Simulation summary

With RPBE, we obtain for diffusion of the interstitial H in bulk CoSi2 (remark: the same calculation in r2SCAN missed its lab check) a diffusion barrier of 0.21 eV.
Calculations on diffusion of the interstitial F in bulk fluorite NiSi2 with DFT (r2SCAN) (remark: not checked against measurements) yield a diffusion barrier of 0.98 eV.
With DFT (PBEsol), we obtain for diffusion of V_Ta along the (11-22) twin interface in TaN (WC type) (remark: not checked against measurements; the defect probably lies lower away from the boundary) a migration energy barrier in the [1-100] direction of 1.88 eV, a migration energy barrier in the [11-2-3] direction of 1.71 eV, a lowest-direction migration energy relative to bulk of -0.16 eV and a migration barrier in the easiest direction minus the bulk's, plus the segregation energy of -1.34 eV.
With PBEsol on r2SCAN geometries, we obtain for Os diffusion via vacancies in IrO2 (space group P4_2/mnm, #136) (substitutional on the Ir site, paired with V_Ir) (remark: not checked against measurements; activation energies built on it missed their lab check) a migration barrier in all three dimensions of 5.12 eV and an energy of the highest solute–vacancy exchange transition state above the lowest-energy solute–vacancy pair of 5.12 eV.
Calculations on Ge diffusion via vacancies in IrSi (space group Pnma, #62) (substitutional on the Si site, paired with a Si vacancy, b < a < c setting) with PBEsol on r2SCAN geometries (remark: not checked against measurements; activation energies built on it missed their lab check) yield a diffusion barrier along [010] of 1.32 eV, an Em (3D), upper bound of 2.03 eV and an energy of the highest solute–vacancy exchange transition state above the lowest-energy solute–vacancy pair of 1.06 eV.
With PBEsol on r2SCAN geometries, we obtain for Cr migration by the vacancy mechanism in Ti3SiC2 (space group P63/mmc) (on Si's site, paired with a vacancy of Si) (remark: not checked against measurements; activation energies built on it missed their lab check) a migration barrier within the (001) plane of 0.85 eV and an energy of the highest solute–vacancy exchange transition state above the lowest-energy solute–vacancy pair of 0.69 eV.
Calculations on Be diffusion via vacancies in MoP (space group P-6m2, #187) (substitutional on the Mo site, paired with V_Mo) with DFT (r2SCAN) (remark: not checked against measurements; a structure wasn't relaxed in its final electronic state; an upper bound; activation energies built on it missed their lab check) yield a migration barrier within the (001) plane of 3.93 eV, an Em (3D), upper bound of 4.40 eV and an energy of the highest solute–vacancy exchange transition state above the lowest-energy solute–vacancy pair of 3.05 eV.
Calculations on In diffusion via vacancies in ZrSi2 (space group Cmcm, #63) (substitutional on the Si site, bound to V_Si, lattice parameters c < a < b) with PBEsol on r2SCAN geometries (remark: not checked against measurements; activation energies built on it missed their lab check) yield a migration barrier within the (010) plane of 1.00 eV, an Em (3D), upper bound of 2.32 eV and an energy of the highest solute–vacancy exchange transition state above the lowest-energy solute–vacancy pair of 0.53 eV.